Calculated properties

Crystal & Space group & Functional & Result \\
\hline
C$_{19}$H$_{20}$O$_4$ & P1 & r2SCAN+rVV10 & shear modulus G 4.4 GPa; Young's modulus 11.8 GPa; Poisson ratio 0.35; theoretical density 1.41 g/cm3; bulk modulus under hydrostatic loading 12.9 GPa; universal anisotropic index 11 \\
Ag$_2$Ga$_8$Al & C2/m & r2SCAN meta-GGA & volume-specific absorption cross-section σ$_{abs}$/V of a small sphere in H₂O (400–700 nm) 7.3 μm²/μm³; volume-specific absorption cross-section σ$_{abs}$/V of a small sphere in H₂O (700–1350 nm) 2.7 μm²/μm³ \\